Task: estimate the binary-encounter-Bethe (BEB) theory on Hartree-Fock orbitals with an ωB97M-V threshold result for gaseous Si(CF3)4 (name: tetrakis(trifluoromethyl)silane) (remark: not checked against measurements; its ionization threshold is unsure).
Answer: peak value of the total electron ionisation cross-section Q_ion 18.0 Å² and electron energy at the ionization cross section maximum 124 eV

Task: estimate the r2SCAN-D4//ωB97X-D3(BJ) result for the gas-phase ion-pair formation e⁻ + Hf(NH2)(NMe2)3 → Hf(NMe2)3⁺ + NH2⁻ + e⁻ (remark: not checked against measurements).
Answer: thermochemical threshold at 0 K 9.12 eV

Q: What does RPBE//rev-vdW-DF2 give for the reaction CHNH* → CNH* + H* on Al/Co-terminated CoAl(110) (remark: not checked against measurements)?
A: The ΔE_rxn (species adsorbed separately) is -0.05 eV.

Task: estimate the HSE06 + transition-state theory with r2SCAN prefactors result for interstitial H in amorphous InGaZnO4 of low density (5.53 g/cm³) (168-atom sample no. 8) (remark: a learned potential made the glass; the activation energy is too high, to judge by measurements).
Answer: trap-limited defect diffusivity at 100 °C as log10(D in cm²/s), EF at the CBM, trapping in charge state -1 -19.9, trap-limited defect diffusivity at 200 °C as log10(D in cm²/s), EF at the CBM, trapping in charge state -1 -15.9, trap-limited defect diffusivity at 300 °C as log10(D in cm²/s), EF at the CBM, trapping in charge state -1 -13.2 and trap-limited defect diffusivity at 400 °C as log10(D in cm²/s), EF at the CBM, trapping in charge state -1 -11.4

Task: estimate the optB88-vdW//rev-vdW-DF2 result for CHCC on Si/Ti-terminated Ti5Si3(0001) (remark: the same calculation in rev-vdW-DF2 missed its lab check; the program warned about an electronic state).
Answer: formation energy (reference species: CH4(g), H2(g)) 2.72 eV

Task: estimate the DFT-HSE06 result for Mg_Mo in free-standing monolayer 2H-MoTe2 (remark: the spin is unsure; may be a broken-symmetry spin state; such sites, shapes and spins missed their lab check).
Answer: net spin polarization N_↑ − N_↓ in the -2 charge state 2 μ_B

Task: estimate the r2SCAN+rVV10 result for the reaction O-H* + AlMe2(OiPr) → O-AlMe2* + iPrOH (AlMe2(OiPr) = isopropoxodimethylaluminium) at a full inhibitor layer of aniline (bound by aniline + OH* → C6H6N* + H2O; 4.5 per nm²) on amorphous Al2O3 with 7.2 OH per nm² (1.11 nm² cell) (remark: not checked against measurements; a higher saddle may lie on the way; one patch of a glass that a learned potential made; the slab has a lower form).
Answer: transition-state energy relative to the separated reactants 2.25 eV, activation energy Ea referenced to the adsorbed state 2.78 eV and change in transition-state energy due to the inhibitor (inhibited − uninhibited, most favorable site on each) 4.67 eV

Task: estimate the LAK on r2SCAN geometries result for a Zn atom (neighbours O at 1.89, 1.94, 2.07 and 2.14 Å; nearest metal Ga at 2.76 Å; 2.69 Å from the defect) at an O vacancy holding two H (charge +1; as two H on metals; the missing O was bonded to 3 Ga and 1 Zn; nearest metals Ga at 1.8 Å, Ga at 2.0 Å, Ga at 2.4 Å, Zn at 2.5 Å and Ga at 3.5 Å) in amorphous 1:4:1 indium-gallium-zinc oxide (remark: a learned potential made the glass; the structure isn't a minimum in HSE06; this form is never the stable one in HSE06).
Answer: local s spin magnetization inside the PAW sphere -0.002 electrons, l = 1 projected spin population in the atom's PAW augmentation sphere -0.002 electrons and local d spin magnetization in the PAW sphere 0.000 electrons

Q: What does rev-vdW-DF2 give for MoO2I2(ads) → MoOI2(ads) + O(ads) on Si-terminated Mo3Si(110) (remark: it probably has a faster way to split)?
A: The breaking Mo-O bond distance at the TS is 2.68 angstrom, the magnitude of the TS imaginary frequency with the slab atoms held fixed is 214 cm^-1, the Bader charge on the adsorbate in the transition state (net) is -2.68 e and the zero-point energy contribution to the forward activation barrier is -0.03 eV.

Task: estimate the DFT-r2SCAN result for N on Si's site next to Sn on Si's site in diamond cubic Si (Fd-3m) (charge 0, C3v symmetry, atom: the defect's N, with 3 Si as neighbours).
Answer: on-site IFC along the stiffest principal axis (rest of the lattice fixed) 15.8 eV/Å², intermediate principal value of the onsite force-constant tensor Φii (all other atoms clamped) 15.5 eV/Å² and smallest eigenvalue of the on-site force-constant matrix with all other atoms held fixed 3.34 eV/Å²

Task: estimate the rev-vdW-DF2 result for NH adlayer on Si-terminated TaSi2(10-12) (1.53 nm² of surface per periodic cell) (remark: the surface itself rearranges).
Answer: surface work function at 9.8 adsorbates/nm² 3.22 eV, average QTAIM (Bader) charge per adsorbate at 9.8 nm⁻² -1.42 e, surface work function at 11.8 adsorbates/nm² 3.46 eV, average QTAIM (Bader) charge per adsorbate at 11.8 nm⁻² -1.41 e, surface work function at 13.8 adsorbates/nm² 3.51 eV and average QTAIM (Bader) charge per adsorbate at 13.8 nm⁻² -1.42 e

Q: What does ωB97M-V/C-PCM//B3LYP-D4 with no outer waters and a literature proton hydration energy give for the aqueous equilibrium C3H5O3⁻ ⇌ C3H4O3²⁻ + H⁺ (ligand, in any protonation state: L-lactate) (remark: the same calculation in ωB97M-V/SMD missed its lab check)?
A: The negative base-10 logarithm of the acid dissociation constant at 25 °C is 33.6.

Q: What does HSE06 on r2SCAN geometries give for an O atom (bonded to 2 In and 1 Ga; 2.80 Å from the defect) at interstitial H (charge -1; as a hydroxyl; nearest metals Ga at 2.4 Å, In at 2.4 Å, Ga at 2.4 Å, In at 2.7 Å and Ga at 2.7 Å) in amorphous In-Ga oxide (In:Ga = 2:1) (remark: such values missed their lab check; a learned potential made the glass; the structure isn't a minimum in HSE06; metals trap two of the electrons, and in HSE06 such forms are almost never as stable as charge +1)?
A: The electric quadrupole coupling constant C_Q of the O-17 nucleus is 3.82 MHz.

Q: What does a collision-limit estimate on r2SCAN-D4//PBE0-D3(BJ) give for the gas-phase reaction Pd(allyl)(hfac) → Pd(hfac) + allyl (hfac: hexafluoroacetylacetonato) (remark: not checked against measurements)?
A: The log10 of the upper limit to the high-pressure-limit rate constant (s⁻¹) at 200 °C is -12.6, the log10 of the upper limit to the high-pressure-limit rate constant (s⁻¹) at 300 °C is -6.9 and the log10 of the upper limit to the high-pressure-limit rate constant (s⁻¹) at 400 °C is -2.9.

Task: estimate the scalar-relativistic PBE0 result for an isolated pair of neutral Mg and Os atoms (lowest electronic state found, classical scattering by the repulsive part of the potential, by centre-of-mass energy) (remark: not checked against measurements).
Answer: diffusion cross section at 100 eV 3.76 Å², diffusion cross section at 300 eV 2.29 Å², diffusion cross section at 1000 eV 1.18 Å² and diffusion cross section at 3000 eV 0.592 Å²

Q: What does r2SCAN+rVV10//rev-vdW-DF2 give for CH3CH2NHCH3 on Ni(111) (remark: the same calculation in rev-vdW-DF2 missed its lab check)?
A: The energy of adsorption (negative = exothermic) is -1.34 eV and the formation energy taking CH4(g), NH3(g) and H2(g) as reference states is 1.39 eV.

Q: What does ωB97M-V//PBE0-D3(BJ) give for the gas-phase reaction WCl5 + H2O → WCl4(OH) + HCl (remark: not checked against measurements; spin-orbit coupling is treated only roughly; the barrier from the reactants' complex may be much higher)?
A: The ΔH‡ (298 K), one step, relative to separated reactants is 9.9 kJ mol⁻¹, the Gibbs free energy of activation at 298 K and 1 bar (one step, relative to separated reactants) is 53 kJ mol⁻¹, the Gibbs free energy of activation at 500 K and 1 bar (one step, relative to separated reactants) is 82 kJ mol⁻¹ and the Gibbs free energy of activation at 700 K and 1 bar (one step, relative to separated reactants) is 111 kJ mol⁻¹.

Q: What does DFT-r2SCAN give for an O atom (bonded to 2 In and 1 Zn at 1.91 to 2.11 Å) in amorphous 3:1:1 indium-gallium-zinc oxide (defect-free quenched configuration #4) (remark: such values missed their lab check; a learned potential made the glass)?
A: The electric quadrupole coupling constant C_Q of the O-17 nucleus is 4.17 MHz and the quadrupole asymmetry parameter η is 0.72.

Task: estimate the scalar-relativistic MP2 result for the boron–rubidium neutral-atom pair in isolation (zero of energy at infinitely separated atoms, lowest electronic state obtained) (remark: not checked against measurements).
Answer: E_int at R = 0.125 Å 8776.6 eV, E_int at R = 0.15 Å 6333.2 eV, E_int at R = 0.2 Å 3650.4 eV, E_int at R = 0.25 Å 2345.7 eV, E_int at R = 0.3 Å 1619.0 eV and E_int at R = 0.35 Å 1139.3 eV

Task: estimate the r2SCAN+rVV10 result for the reaction N-H* + HfCpCl3 → N-Hf(C5H5)Cl2* + HCl (HfCpCl3 = trichloro(cyclopentadienyl)hafnium) at a full inhibitor layer of acetic acid (bound by AcOH + NH2* → C2H3O2* + NH3; 4.3 per nm²), less one molecule per cell, on amorphous Si3N4 with 4.3 NH2 and 4.3 NH per nm² (1.16 nm² cell) (remark: one patch of a glass that a learned potential made; the slab has a lower form).
Answer: Bader charge on the reacting N atom in the transition state -2.11 e, Bader charge on the reacting H atom in the transition state 0.40 e, Bader charge on the reacting Hf atom in the transition state 2.45 e and Bader charge on the reacting Cl atom in the transition state -0.51 e

Q: What does RPBE//rev-vdW-DF2 give for cyclo[CCHCHCHCHCH]* on Si-terminated hexagonal MoSi2(10-11) (remark: the same calculation in rev-vdW-DF2 missed its lab check)?
A: The formation energy (reference species: CH4(g), H2(g)) is 7.36 eV.

Q: What does DFT-HSE06 give for As on the Ga site in zincblende GaAs (F-43m) (charge +1, spin 1/2, about Td symmetry, nucleus: Ga with 4 As at 2.45 to 2.46 Å, 4.7 Å from the atom with the most spin, mean of 6 alike) (remark: the isotropic part lacks core polarization)?
A: The smallest-magnitude principal value of the ⁶⁹Ga hyperfine tensor is 1.72 MHz, the ⁶⁹Ga A-tensor eigenvalue of intermediate magnitude is 1.73 MHz and the ⁶⁹Ga A-tensor eigenvalue of largest magnitude is 2.00 MHz.

Task: estimate the DFT (LDA) result for wurtzite GaN doped with 33.3% In on the cation sites ((0001) film, εxx = εyy = -3%, single SQS cell (Ga32In16N48), lowest unconstrained switching pathway found, 48 f.u. switched) (remark: not checked against measurements).
Answer: ferroelectric switching energy barrier 122.8 meV per formula unit

Task: estimate the PBEsol on r2SCAN geometries result for interstitial Sb in amorphous Ta2N (relaxed from the largest voids, site-averaged) (remark: not checked against measurements; a learned potential made the glass; the glass settled further at some sites).
Answer: solution energy relative to bulk Sb 0.15 eV